Computed values

With r2SCAN+rVV10, we obtain for an unsupported 8-cation-layer (010) slab cleaved from ferroelectric o-HfO2 (Pca21) (bare slab, in-plane cell relaxed, areas taken before relaxation, polar axis [001]) (remark: not checked against measurements) a surface energy σ (mean of both faces) of 2.3 J/m², a ΔE vs. bulk monoclinic (P21/c) of 521.0 meV per cation, an E(parent bulk) − E(monoclinic P21/c bulk) of 44.8 meV per cation and an unsigned vacuum potential jump ΔV_vac between opposite faces of 0.00 eV.
With PBEsol on r2SCAN+rVV10 geometries, we obtain for a freestanding Hf0.5Zr0.5O2 membrane with (001) faces and 12 cation layers, derived from the tetragonal P42/nmc polymorph (Miller indices referred to a 3.6 × 3.6 × 5.2 Å cell, alternating Hf and Zr planes, clean surface) (remark: not checked against measurements) a surface energy σ (mean of both faces) of 1.4 J/m², a ΔE vs. bulk monoclinic (P21/c) of 292.6 meV per cation, an E(parent bulk) − E(monoclinic P21/c bulk) of 106.7 meV per cation and an unsigned vacuum potential jump ΔV_vac between opposite faces of 0.00 eV.
Calculations on an unsupported 6-cation-layer (101) slab cleaved from ferroelectric o-ZrO2 (Pca21) (polar axis [001], positive face: F⁻ added, negative face: O → F, 1 each per 37 Å²) with one-shot HSE06 on r2SCAN+rVV10 orbitals and geometries (remark: not checked against measurements) yield a surface energy σ (mean of both faces, relative to the crystal and free HF and H2O at 0 K) of 0.9 J/m², an E_rel w.r.t. bulk monoclinic P21/c, HF(g) and H2O(g) at 0 K of 419.7 meV per cation, an E(parent bulk) − E(monoclinic P21/c bulk) of 62.4 meV per cation, a ΔE per added surface charge pair vs. the bare slab (HF consumed, H2O released, ΔE < 0 is favorable) of -3.541 eV and a change in ionization potential relative to the bare film (from the bulk VBM, averaged over both surfaces) of 0.76 eV.